Computed values

[MACE-MPA-0 (machine-learned potential)] orthorhombic ordered Rb0.5K0.5LiCdTe2 in C222: lowest optical phonon at the zone centre (negative if imaginary) = 28.33 cm⁻¹
[SevenNet-l3i5 (machine-learned potential)] rhombohedral NiCo2Fe2 in R3m: lowest optical phonon at the zone centre (negative if imaginary) = 68.89 cm⁻¹
[PBEsol] hexagonal CrNb3 in P63/mmc: lowest optical phonon at the zone centre (negative if imaginary) = 51.71 cm⁻¹
[SevenNet-l3i5 (machine-learned potential)] monoclinic VNiO4 in P2/c: lowest optical phonon at the zone centre (negative if imaginary) = 101.5 cm⁻¹
[MACE-MPA-0 (machine-learned potential)] tetragonal Pd4Ta in I4/m: lowest optical phonon at the zone centre (negative if imaginary) = 99.00 cm⁻¹
[MACE-MPA-0 (machine-learned potential)] orthorhombic Co3Ni3RuTi in Amm2: lowest optical phonon at the zone centre (negative if imaginary) = -129.0 cm⁻¹
[SevenNet-l3i5 (machine-learned potential)] rhombohedral Co10MoNb in R-3: lowest optical phonon at the zone centre (negative if imaginary) = 63.67 cm⁻¹
[PET-OMat-S (machine-learned potential)] ZnNi5 in P6/mmm: lowest optical phonon at the zone centre (negative if imaginary) = -115.2 cm⁻¹
[PBEsol] tetragonal Fe4LaCaGe4 in P4/mmm: lowest optical phonon at the zone centre (negative if imaginary) = 86.35 cm⁻¹
[PET-OMat-S (machine-learned potential)] Au2CoGeS4 in Pmn21 (remark: not the ground state; doubtful: it relaxed to a cell whose proportions differ from the given one's by over 8%): lowest optical phonon at the zone centre (negative if imaginary) = 28.78 cm⁻¹
[PBEsol] VNi2 in I4/mmm: lowest optical phonon at the zone centre (negative if imaginary) = 215.5 cm⁻¹
[LDA] rhombohedral InCo2Fe2 in R-3m: lowest optical phonon at the zone centre (negative if imaginary) = 180.5 cm⁻¹
[PBEsol] orthorhombic GaAgPd4 in Cmmm: lowest optical phonon at the zone centre (negative if imaginary) = 107.9 cm⁻¹
[PET-OMat-S (machine-learned potential)] Ba4Cu8SnBiAs6 in I-42m: lowest optical phonon at the zone centre (negative if imaginary) = 42.95 cm⁻¹
[r²SCAN+D3(BJ)] gray arsenic in R-3m, +2% [1-100] uniaxial strain: lowest optical phonon at the zone centre (negative if imaginary) = 169.9 cm⁻¹
[PBEsol] orthorhombic Ga2SnTi5O2 in Amm2: lowest optical phonon at the zone centre (negative if imaginary) = 26.75 cm⁻¹
[PET-OMAD-S (machine-learned potential)] cubic TaHf in Pm-3m, (001)-plane biaxial strain: -2.25%, cell clamped out of plane: lowest optical phonon at the zone centre (negative if imaginary) = 153.5 cm⁻¹
[r²SCAN] tetragonal Al3Ru2Mn in P4/mmm (remark: doubtful): lowest optical phonon at the zone centre (negative if imaginary) = 119.6 cm⁻¹
[PET-MAD-S 1.6+D3(BJ) (machine-learned potential)] LaClAt2 in R3m: lowest optical phonon at the zone centre (negative if imaginary) = 44.47 cm⁻¹
[rigid-ion Morse (force field)] hexagonal Sc2MgGeO6 in P-6m2: lowest optical phonon at the zone centre (negative if imaginary) = 87.89 cm⁻¹
[PBEsol] Cs2LiNF6 in Fm-3m, at 3 GPa: lowest optical phonon at the zone centre (negative if imaginary) = -331.8 cm⁻¹
[PBEsol] trigonal InAl5As3Bi3 in P3m1: lowest optical phonon at the zone centre (negative if imaginary) = 24.53 cm⁻¹
[PET-MAD-S 1.6 (machine-learned potential)] 2H-germanium: lowest optical phonon at the zone centre (negative if imaginary) = 60.75 cm⁻¹
[PET-OMat-S (machine-learned potential)] trigonal Zn4Cd2Se3Te3 in P3m1: lowest optical phonon at the zone centre (negative if imaginary) = 17.49 cm⁻¹
[PET-MAD-S 1.6 (machine-learned potential)] Al4GaN5 in I-4: lowest optical phonon at the zone centre (negative if imaginary) = 255.8 cm⁻¹
[HSE06] orthorhombic Ga2ZnAu in Cmcm: lowest optical phonon at the zone centre (negative if imaginary) = 55.77 cm⁻¹
[SG4] monoclinic AlCaCuSe3 in Cm: lowest optical phonon at the zone centre (negative if imaginary) = 27.36 cm⁻¹
[EAM (force field)] tetragonal Mo5Ti3 in P4/mmm: lowest optical phonon at the zone centre (negative if imaginary) = 87.51 cm⁻¹
[PBEsol] orthorhombic SnRhHf in Pnma: lowest optical phonon at the zone centre (negative if imaginary) = 68.67 cm⁻¹
[PET-MAD-S 1.6 (machine-learned potential)] monoclinic GaIn2P2As in Cm: lowest optical phonon at the zone centre (negative if imaginary) = 64.49 cm⁻¹
[PBEsol] cubic SnCuRuSc in F-43m: lowest optical phonon at the zone centre (negative if imaginary) = 117.0 cm⁻¹
[PET-OMat-S (machine-learned potential)] monoclinic ordered In0.25Al0.5Ga0.25Sb0.75As0.25 in Pm: lowest optical phonon at the zone centre (negative if imaginary) = 29.81 cm⁻¹